Relaxed structures from a DFT study of these cases:
- the reaction Ga* + Hacnac(g) → Ga(acnac)* + H* (on O) (acnac = 4-iminopent-2-en-2-olate) at a top Ga atom (originally bonded to 3 O) on bare β-Ga2O3(010)
- a top Ga atom (originally bonded to 3 O) carrying 1 acnac (the surface has 1 H on its O atoms; acnac = 4-iminopent-2-en-2-olate) on bare β-Ga2O3(010)

They can include metastable forms and reference structures, such as a clean host or a free molecule. Learned potentials proposed many of the starting structures, and made any amorphous part.

A slab (C5Ga48H9NO73), relaxed in r2SCAN+rVV10 with the first 40 atoms held:
136
Lattice="11.595 0 0 -2.9132 11.8541 0 0 0 27.5" pbc="T T F"
O 1.456 0.069 6.014
O 7.253 0.069 6.014
O 1.499 3.641 6.036
O 7.296 3.641 6.036
O 4.134 3.983 6
O 9.931 3.983 6
O -1.263 7.878 6
O 4.535 7.878 6
O 1.372 8.219 6.035
O 7.17 8.219 6.035
O 1.416 11.791 6.014
O 7.213 11.791 6.014
Ga 1.415 1.8 6.404
Ga 7.213 1.8 6.404
Ga -0.049 4.481 6.366
Ga 5.748 4.481 6.366
Ga 2.92 7.38 6.366
Ga 8.718 7.38 6.366
Ga 1.456 10.06 6.404
Ga 7.253 10.06 6.404
Ga 4.34 0.983 7.488
Ga 10.137 0.983 7.488
Ga 3.006 4.064 7.471
Ga 8.803 4.064 7.471
Ga -0.135 7.796 7.471
Ga 5.663 7.796 7.471
Ga -1.469 10.877 7.488
Ga 4.329 10.877 7.488
O 0.099 5.854 7.574
O 5.896 5.854 7.574
O 2.772 6.006 7.574
O 8.57 6.006 7.574
O 0.068 2.008 7.723
O 5.866 2.008 7.723
O 2.818 2.07 7.684
O 8.616 2.07 7.684
O 0.053 9.79 7.684
O 5.85 9.79 7.684
O 2.803 9.852 7.722
O 8.6 9.852 7.722
O 4.199 4.088 9.045
O 9.995 4.068 9.048
O -1.343 7.775 9.039
O 4.478 7.786 9.035
O 4.282 0.016 9.113
O 10.09 0.015 9.096
O 1.575 3.876 9.11
O 7.357 3.875 9.149
O 1.292 7.981 9.111
O 7.126 7.988 9.139
O -1.416 11.849 9.101
O 4.345 11.843 9.119
Ga 1.321 1.9 9.243
Ga 0.022 4.903 9.183
Ga 5.815 4.934 9.204
Ga 8.643 6.903 9.21
Ga 2.858 6.954 9.174
Ga 1.541 9.966 9.202
Ga 7.127 1.894 9.26
Ga 7.333 9.969 9.275
Ga 3.019 4.046 10.526
Ga 8.838 3.975 10.543
Ga -0.16 7.795 10.497
Ga 5.66 7.887 10.516
Ga 10.11 0.997 10.627
O 8.574 2.063 10.646
O 0.081 9.788 10.628
O 5.867 9.807 10.597
Ga 4.285 1.004 10.656
O 0.128 1.884 10.733
O 5.887 1.885 10.732
O 2.772 2.084 10.666
O 0.023 5.904 10.699
O 8.642 5.877 10.727
O 2.835 5.953 10.679
O 5.892 5.979 10.699
O 2.72 9.968 10.725
Ga 4.343 10.839 10.661
Ga -1.458 10.884 10.654
O 8.513 10.075 10.79
O 4.279 4.042 12.018
O -1.355 7.889 12.019
O 1.508 3.921 12.081
O 10.047 3.866 12.132
O 1.434 7.989 12.092
O 4.453 7.96 12.051
Ga 1.402 9.943 12.11
O 1.644 0.03 12.193
O 7.219 3.796 12.245
O 7.288 8.078 12.155
O 1.39 11.838 12.245
O 10.011 0.128 12.299
Ga 1.342 1.944 12.301
Ga -0.03 4.955 12.319
Ga 5.795 5.04 12.319
Ga 2.953 6.911 12.273
Ga 8.71 6.894 12.312
O 4.358 11.837 12.253
Ga 6.801 1.885 12.396
Ga 7.615 10.049 12.517
Ga 2.959 4.176 13.341
Ga -0.028 7.751 13.326
Ga 5.82 7.843 13.338
Ga 10.185 1.598 13.409
Ga 8.668 4.124 13.438
O 0.211 9.583 13.624
Ga 4.124 1.104 13.739
O 2.824 2.394 13.691
O 6.025 9.659 13.713
Ga -1.182 10.826 13.731
O 0.239 1.959 13.81
O 2.903 5.901 13.775
O 8.693 5.858 13.79
O 0.016 6.031 13.777
O 5.83 6.112 13.776
Ga 4.663 10.869 13.767
O 5.758 1.793 13.903
O 8.82 10.077 13.9
O 8.656 2.352 13.994
O 3.156 9.796 14.212
O 2.827 0.102 14.854
H 2.278 0.863 15.11
H 2.293 7.534 15.138
N 7.624 0.086 15.327
H 7.922 1.06 15.265
C 2.936 9.556 15.491
H 1.028 8.674 15.676
C 2.074 8.379 15.8
C 4.111 11.561 16.423
C 3.413 10.331 16.53
H 2.209 8.059 16.831
H 7.675 1.478 17.454
H 3.104 10.036 17.523
C 7.029 0.616 17.61
H 6.013 0.966 17.807
H 7.358 0.073 18.497

A slab (C5Ga48H9NO73), relaxed in r2SCAN+rVV10 with the first 40 atoms held:
136
Lattice="11.595 0 0 -2.9132 11.8541 0 0 0 27.5" pbc="T T F"
O 1.456 0.069 6.014
O 7.253 0.069 6.014
O 1.499 3.641 6.036
O 7.296 3.641 6.036
O 4.134 3.983 6
O 9.931 3.983 6
O -1.263 7.878 6
O 4.535 7.878 6
O 1.372 8.219 6.035
O 7.17 8.219 6.035
O 1.416 11.791 6.014
O 7.213 11.791 6.014
Ga 1.415 1.8 6.404
Ga 7.213 1.8 6.404
Ga -0.049 4.481 6.366
Ga 5.748 4.481 6.366
Ga 2.92 7.38 6.366
Ga 8.718 7.38 6.366
Ga 1.456 10.06 6.404
Ga 7.253 10.06 6.404
Ga 4.34 0.983 7.488
Ga 10.137 0.983 7.488
Ga 3.006 4.064 7.471
Ga 8.803 4.064 7.471
Ga -0.135 7.796 7.471
Ga 5.663 7.796 7.471
Ga -1.469 10.877 7.488
Ga 4.329 10.877 7.488
O 0.099 5.854 7.574
O 5.896 5.854 7.574
O 2.772 6.006 7.574
O 8.57 6.006 7.574
O 0.068 2.008 7.723
O 5.866 2.008 7.723
O 2.818 2.07 7.684
O 8.616 2.07 7.684
O 0.053 9.79 7.684
O 5.85 9.79 7.684
O 2.803 9.852 7.722
O 8.6 9.852 7.722
O 4.199 4.088 9.045
O 9.994 4.069 9.048
O -1.343 7.775 9.039
O 4.477 7.787 9.034
O 4.283 0.017 9.115
O 10.091 0.012 9.093
O 1.575 3.877 9.11
O 7.355 3.874 9.149
O 1.292 7.982 9.111
O 7.125 7.987 9.138
O -1.416 11.849 9.101
O 4.345 11.841 9.121
Ga 1.324 1.9 9.243
Ga 0.022 4.903 9.183
Ga 5.814 4.935 9.204
Ga 8.643 6.904 9.209
Ga 2.857 6.954 9.174
Ga 1.541 9.968 9.201
Ga 7.125 1.892 9.263
Ga 7.332 9.967 9.274
Ga 3.017 4.046 10.526
Ga 8.834 3.975 10.54
Ga -0.16 7.795 10.497
Ga 5.659 7.887 10.517
Ga 10.11 0.996 10.621
O 8.576 2.063 10.643
O 0.079 9.789 10.627
O 5.866 9.807 10.598
Ga 4.288 1.007 10.659
O 0.128 1.884 10.732
O 5.894 1.879 10.742
O 2.772 2.084 10.666
O 0.021 5.904 10.699
O 8.64 5.877 10.726
O 2.833 5.953 10.679
O 5.888 5.98 10.699
O 2.719 9.969 10.726
Ga 4.343 10.84 10.666
Ga -1.46 10.886 10.654
O 8.513 10.072 10.787
O 4.273 4.041 12.02
O -1.357 7.889 12.019
O 1.503 3.921 12.08
O 10.042 3.866 12.131
O 1.43 7.989 12.09
O 4.45 7.96 12.052
Ga 1.398 9.944 12.107
O 1.639 0.032 12.194
O 7.212 3.8 12.236
O 7.285 8.075 12.153
O 1.386 11.839 12.247
O 10.009 0.124 12.29
Ga 1.334 1.945 12.304
Ga -0.035 4.955 12.32
Ga 5.788 5.04 12.316
Ga 2.95 6.912 12.274
Ga 8.708 6.893 12.311
O 4.355 11.83 12.264
Ga 6.81 1.883 12.412
Ga 7.613 10.046 12.513
Ga 2.951 4.177 13.341
Ga -0.03 7.751 13.325
Ga 5.818 7.84 13.338
Ga 10.172 1.597 13.394
Ga 8.658 4.125 13.428
O 0.211 9.584 13.623
Ga 4.115 1.107 13.738
O 2.812 2.394 13.691
O 6.027 9.654 13.715
Ga -1.185 10.824 13.73
O 0.221 1.964 13.807
O 2.898 5.902 13.776
O 8.689 5.857 13.79
O 0.012 6.032 13.778
O 5.825 6.109 13.776
Ga 4.662 10.859 13.776
O 5.747 1.801 13.908
O 8.818 10.073 13.896
O 8.626 2.339 13.956
O 3.162 9.772 14.221
O 2.823 0.1 14.854
H 2.275 0.858 15.119
H 2.266 7.542 15.152
N 7.606 0.085 15.326
H 7.907 1.057 15.25
C 2.901 9.568 15.495
H 0.999 8.675 15.698
C 2.047 8.387 15.813
C 4.035 11.604 16.406
C 3.328 10.384 16.527
H 2.191 8.072 16.845
H 6.271 1.572 17.233
C 6.906 0.733 17.534
H 2.98 10.12 17.515
H 7.9 1.133 17.735
H 6.496 0.296 18.441

A slab (C5Ga48H9NO73), relaxed in r2SCAN+rVV10 with the first 40 atoms held:
136
Lattice="11.595 0 0 -2.9132 11.8541 0 0 0 27.5" pbc="T T F"
O 1.456 0.069 6.014
O 7.253 0.069 6.014
O 1.499 3.641 6.036
O 7.296 3.641 6.036
O 4.134 3.983 6
O 9.931 3.983 6
O -1.263 7.878 6
O 4.535 7.878 6
O 1.372 8.219 6.035
O 7.17 8.219 6.035
O 1.416 11.791 6.014
O 7.213 11.791 6.014
Ga 1.415 1.8 6.404
Ga 7.213 1.8 6.404
Ga -0.049 4.481 6.366
Ga 5.748 4.481 6.366
Ga 2.92 7.38 6.366
Ga 8.718 7.38 6.366
Ga 1.456 10.06 6.404
Ga 7.253 10.06 6.404
Ga 4.34 0.983 7.488
Ga 10.137 0.983 7.488
Ga 3.006 4.064 7.471
Ga 8.803 4.064 7.471
Ga -0.135 7.796 7.471
Ga 5.663 7.796 7.471
Ga -1.469 10.877 7.488
Ga 4.329 10.877 7.488
O 0.099 5.854 7.574
O 5.896 5.854 7.574
O 2.772 6.006 7.574
O 8.57 6.006 7.574
O 0.068 2.008 7.723
O 5.866 2.008 7.723
O 2.818 2.07 7.684
O 8.616 2.07 7.684
O 0.053 9.79 7.684
O 5.85 9.79 7.684
O 2.803 9.852 7.722
O 8.6 9.852 7.722
O 4.199 4.085 9.043
O 9.993 4.07 9.037
O -1.354 7.788 9.026
O 4.454 7.788 9.032
O 4.288 0.02 9.115
O 10.1 0.016 9.112
O 1.562 3.873 9.121
O 7.353 3.872 9.14
O 1.288 7.99 9.117
O 7.101 7.989 9.121
O 4.352 11.83 9.13
O -1.415 11.851 9.099
Ga 0.014 4.906 9.184
Ga 5.814 4.933 9.199
Ga 2.843 6.941 9.181
Ga 8.627 6.924 9.195
Ga 1.545 9.975 9.183
Ga 1.322 1.897 9.261
Ga 7.134 1.882 9.275
Ga 7.324 9.972 9.271
Ga 3.014 4.016 10.521
Ga 8.821 3.983 10.522
Ga -0.183 7.805 10.48
Ga 5.634 7.885 10.507
O 2.782 2.08 10.641
O 8.585 2.053 10.641
O 0.059 9.796 10.619
O 5.86 9.788 10.601
Ga 4.308 1.031 10.652
Ga 10.098 0.978 10.672
O 0.052 5.934 10.683
O 2.832 5.93 10.685
O 8.64 5.902 10.7
O 5.851 5.983 10.694
O 2.718 9.978 10.712
Ga 4.349 10.842 10.687
Ga -1.476 10.914 10.66
O 0.127 1.839 10.764
O 5.94 1.838 10.782
O 8.538 10.023 10.769
O 4.244 4.002 12.029
O -1.32 7.9 12.041
Ga 1.363 9.963 12.037
O 7.215 3.84 12.144
O 1.451 3.884 12.113
O 10.045 3.961 12.05
O 1.475 8.013 12.11
O 4.45 7.958 12.085
O 7.313 8.031 12.141
O 1.619 0.026 12.227
O 1.363 11.842 12.236
Ga -0.038 4.99 12.306
Ga 5.768 5.002 12.292
Ga 2.961 6.883 12.278
Ga 8.754 6.868 12.303
O 4.356 11.775 12.326
O 7.081 11.848 12.292
Ga 1.197 1.93 12.393
Ga 6.901 1.896 12.469
Ga 7.675 9.958 12.502
Ga 8.681 4.121 13.337
Ga 2.913 4.158 13.343
Ga 0.024 7.76 13.337
Ga 5.854 7.754 13.329
Ga 10.032 1.268 13.641
Ga 4.108 1.145 13.702
O 8.53 2.322 13.722
O 2.741 2.375 13.721
O 0.32 9.593 13.68
Ga -1.137 10.8 13.744
O 8.7 5.838 13.786
O 2.887 5.883 13.779
O 0.024 6.042 13.783
O 5.818 6.037 13.773
O 6.089 9.534 13.753
Ga 4.909 10.888 13.807
O 5.741 1.802 13.907
O 0.072 1.863 13.884
O 8.881 10.007 13.894
O 2.842 0.098 14.87
H 2.646 10.133 14.852
O 8.97 0.098 14.959
H 2.288 0.864 15.104
N 3.507 10.624 15.078
C 8.638 0.472 16.175
H 9.58 2.355 16.316
C 3.514 11.142 16.289
H 1.406 11.098 16.603
H 10.627 0.995 16.703
C 7.488 0.066 16.811
C 9.614 1.385 16.825
C 2.323 10.883 17.156
H 2.301 9.825 17.429
H 7.356 0.43 17.819
H 9.395 1.537 17.878
H 2.347 11.477 18.066
